Simulation summary

| Crystal | Symmetry | Functional | ΔE_coh (AFQMC − DFT) [eV atom⁻¹] |
|---|---|---|---|
| K2NiF4-type calcium orthogermanate | I4/mmm | AFQMC on cohesion (against r2SCAN) | -0.11 |